{"formula": "AlIn₂N₃", "sg": "P6₃mc", "case": "neutral vacant aluminum site, 48-atom supercell, elemental reference states", "xc": "HSE06", "remark": "doubtful: it includes the strain energy of another functional's geometry", "formation enthalpy [eV]": 8.08}
{"formula": "AlGa₂PAs₂", "sg": "Imm2", "case": "(0 1 0) surface plane, film thickness 5.9 Å", "xc": "LDA", "electron affinity [eV]": 5.24}
{"formula": "copper(II) sulfide", "sg": "F-43m", "xc": "PBEsol+D3(BJ)", "average DOS within approximately ±0.4 eV of the Fermi level [states/eV per atom]": 0.716}
{"formula": "NiTi₃", "case": "(001) slab, thickness of about 8 Å, with substitution of the outermost Ni by Fe", "xc": "PBEsol", "vacuum work function [eV]": 4.17}
{"formula": "rock-salt indium phosphide", "sg": "Fm-3m", "case": "substitutional sulfur impurity at the phosphorus site, 1 of 16 replaced", "xc": "SG4", "substitutional energy [eV]": -1.31}
{"formula": "Sr2Pd2SiGe5", "sg": "Amm2", "xc": "PET-MAD-S 1.6 (machine-learned potential)", "G_Hill [GPa]": 31.57, "Young's modulus E in the Hill approximation [GPa]": 83.08, "frequency of the highest optical mode at Γ in the computed cell [1/cm]": 311.0, "mixing energy relative to SrPdSi₃ and SrPdGe₃ in the I4mm structure [meV/atom]": 0.731, "νH": 0.316, "longitudinal sound velocity vl (polycrystalline) [km/s]": 4.288}
{"formula": "PdIrMg₄Ge₂", "sg": "P-6m2", "xc": "PBEsol", "average DOS within approximately ±0.4 eV of the Fermi level [states/eV per atom]": 0.205}
{"formula": "Cu₂GeS₂Se", "sg": "Imm2", "case": "(0 1 0) surface plane, film thickness 16.8 Å", "xc": "GAM", "remark": "doubtful: it includes the strain energy of another functional's geometry", "specific surface energy [J/m²]": 0.27}
{"formula": "hcp ruthenium", "sg": "P6₃/mmc", "case": "substitutional beryllium, 1 of 36 replaced", "xc": "r2SCAN", "cell parameter a [Å]": 2.696, "cell parameter along the c axis [Å]": 4.260, "average distance from the dopant site to its 12 nearest neighbors [Å]": 2.668, "relative variation of the volume per atom [%]": -0.581}
{"formula": "beryllium diphosphide", "sg": "C2/c", "case": "substitutional lithium impurity at the phosphorus site (site 4 of 5), 1 of 32 replaced", "xc": "HSE06", "cell parameter a [Å]": 10.03, "b-axis length [Å]": 10.04, "cell parameter along the c axis [Å]": 7.924, "average distance from the dopant site to its 4 nearest neighbors [Å]": 2.415, "relative variation of the volume per atom [%]": 0.662}
{"formula": "CaGeP₂O₈", "sg": "C2/c", "case": "neutral native phosphorus interstitial, supercell of 48 atoms", "xc": "PBEsol", "calculated largest energy gap near the Fermi level [eV]": 1.334, "calculated E_gap (HOMO-LUMO) [eV]": 0.451}
{"formula": "plutonium oxychloride", "sg": "P4/nmm", "case": "(1 0 0) surface plane, film thickness 5.9 Å", "xc": "r2SCAN", "total magnetic moment per atom [Bohr magnetons per atom]": 1.67}
{"formula": "La2BiO2", "sg": "I4/mmm", "case": "Nb substituting for Bi, 1 in 5", "xc": "r2SCAN", "average distance from the dopant site to its 20 nearest neighbors [Å]": 3.878, "relative variation of the volume per atom [%]": 5.424}
{"formula": "RbK2Bi", "sg": "P-6m2", "case": "(11-20) surface, 6.2 Å film", "xc": "PBEsol", "specific surface energy [J/m²]": 0.17}
{"formula": "FeIrRhPd", "sg": "P4mm", "case": "neutral Fe vacancy, 32-atom cell, from the pure elements", "xc": "PBEsol", "formation enthalpy [eV]": 1.72}
{"formula": "ZrRuI6", "sg": "P31m", "xc": "PBEsol+DMFT", "long-time d-shell moment in the paramagnet (maximum over sites) [μB]": 0.045, "max. d-shell μ_inst [μB]": 1.239}